Simulation summary

r2SCAN meta-GGA gives Li3N (P6/mmm) an electronic part of the relative permittivity at the r²SCAN level of 5.11.

r2SCAN meta-GGA gives ZnGeAsP (I2_12_12_1) an electronic part of the relative permittivity at the r²SCAN level of 11.80.

r2SCAN meta-GGA predicts that ilmenite NaBiO3 (R-3) has an electronic part of the relative permittivity at the r²SCAN level of 4.01.

r2SCAN meta-GGA gives LuOCl (P4/nmm) an electronic part of the relative permittivity at the r²SCAN level of 4.04.

r2SCAN meta-GGA predicts that CsLuTe2 (R-3m) has an electronic part of the relative permittivity at the r²SCAN level of 5.99.

r2SCAN meta-GGA gives KBF4 (P4/n) an electronic part of the relative permittivity at the r²SCAN level of 1.85.

r2SCAN meta-GGA predicts that KCu3Se2 (P-3m1) has an electronic part of the relative permittivity at the r²SCAN level of 5.66.

Experimentally, MgF2 (P42/mnm) has an electronic permittivity of 1.91 (rutile). r2SCAN meta-GGA gives rutile MgF2 an electronic part of the relative permittivity at the r²SCAN level of 1.95.